Computed values

rev-vdW-DF2 on r2SCAN+rVV10 geometries predicts that the reaction Si-O + NH3 → Si-NH2 + H-O of one molecule with one Si-O bond in densified amorphous SiO2 (at one 1.61 Å bond picked as typical, with the attacked Si bonded to 4 O, and the leaving O to 2 Si at an angle of 148° to the bond) (remark: barely checked against measurements; the glass is a bond-switching model; probably about 0.2 eV too low, to judge by coupled cluster on molecules; a higher saddle may lie on the way) has a relative TS energy ΔETS (w.r.t. the gas-phase reactant and guest-free glass) of 2.19 eV and an E_act with respect to the molecule's most favorable state next to the bond of 2.26 eV. optB86b-vdW on r2SCAN geometries gives Cd on C's site in MoC (P-6m2) (remark: not checked against measurements) a heat of solution of cadmium (references: bulk Cd, diamond-phase carbon) of 9.41 eV.